HSE06 run on monoclinic Li4 O6 Ru1 Si1 (C2) finished: computed least direct gap = 2.01 eV
r2SCAN+rVV10 run on monoclinic C15H9NO3 (P21) finished: volume = 10.1 Å³/atom
r2SCAN+rVV10 shifted to the HSE06 gap run on orthorhombic Au1 Rb1 Se2 (Cmcm) finished: computed onset above band gap = 0.56 eV, onset of direct absorption at 10 per μm = 2.76 eV, direct absorption at 589 nm = 0.83 per μm, efficiency of an ideal solar cell 0.5 μm thick by direct absorption = 16.6 %
r2SCAN run on tetragonal Ag1 Al4 Ca2 Pd3 (P-4m2) finished: unscreened plasma energy of free electrons = 5.22 eV, least unscreened plasma energy over polarisations = 4.37 eV, lowest plasmon = 11.97 eV, plasmonic quality −ε1/ε2 at 633 nm = 1.5, sunlight absorbed by an opaque piece = 23 %, daylight through a 10 nm film = 39 %
r2SCAN+rVV10 shifted to the HSE06 gap run on hexagonal K3Sb finished: refractive index at long wavelengths = 2.52, electronic permittivity = 6.35, refractive index at 589 nm = 3.48, birefringence at long wavelengths = 0.147, birefringence at 589 nm = 0.468, onset of direct absorption at 1 per μm = 1.07 eV
r2SCAN run on K3IrO5 (P3121) finished: sizes of spin moments (with spin-orbit coupling, Ir) = 0.58 μB
r2SCAN run on monoclinic C3 Ga3 Ti2 V4 (C2/c) finished: states at the Fermi level per eV per atom of its element (Ti 3d) = 0.52, states at the Fermi level per eV per atom of its element (V 3d) = 0.87, states at the Fermi level per eV per atom of its element (Ga 4s) = 0.007, states at the Fermi level per eV per atom of its element (Ga 4p) = 0.13, states at the Fermi level per eV per atom of its element (C 2p) = 0.042
r2SCAN+rVV10 run on orthorhombic Ba2 Ga1 S5 Te1 (Cmc21) finished: mean Bader basin volume (Ba) = 26.0 Å³, mean Bader basin volume (Ga) = 13.3 Å³, mean Bader basin volume (Te) = 24.1 Å³, mean Bader basin volume (S) = 29.6 Å³
r2SCAN run on monoclinic Ac2 K1 Nb1 O6 (C2/m) finished: mean Bader charge (K) = 0.85 e, mean Bader charge (Ac) = 2.28 e, mean Bader charge (Nb) = 2.71 e, mean Bader charge (O) = -1.35 e
r2SCAN run on tetragonal Fe4 Ga1 Ir1 (P4/mmm) finished: electrons per atom (filled shells, Fe 3d) = 6.7, band centre from the Fermi level (filled shells, Fe 3d) = -2.87 eV, electrons per atom (filled shells, Ir 5d) = 8.1, band centre from the Fermi level (filled shells, Ir 5d) = -3.37 eV, electrons per atom (filled shells, Ga 4s) = 1.2, band centre from the Fermi level (filled shells, Ga 4s) = -7.69 eV
r2SCAN run on K2NiF4-type K2ZnF4 finished: electron mass (in the ab plane) = 0.52 m_e, electron mass (along c) = 0.56 m_e
r2SCAN+U+rVV10 run on triclinic F3 Fe1 O1 (P-1) finished: volume = 15.0 Å³/atom
r2SCAN run on monoclinic B5 Cd1 K3 O10 (P21/c) finished: field gradient Vzz (Cd) = 7.06 ×10²¹ V/m², field gradient's asymmetry (Cd) = 0.90
r2SCAN run on NbS (Pnma) finished: bulk modulus = 131 GPa
r2SCAN run on orthorhombic Ga1 Pd1 Yb1 (Pnma) finished: electrons per atom (filled shells, Yb 5d) = 1.8, band centre from the Fermi level (filled shells, Yb 5d) = -3.19 eV, electrons per atom (filled shells, Yb 4f) = 13.7, band centre from the Fermi level (filled shells, Yb 4f) = -0.34 eV, electrons per atom (filled shells, Pd 4d) = 9.2, band centre from the Fermi level (filled shells, Pd 4d) = -3.47 eV
r2SCAN+rVV10 run on monoclinic B1 F9 Sn3 (P21/c) finished: electron mass (along [101]) = 1.4 m_e, electron mass (along b) = 2.1 m_e, electron mass (at 3° from [10−1]) = 4.0 m_e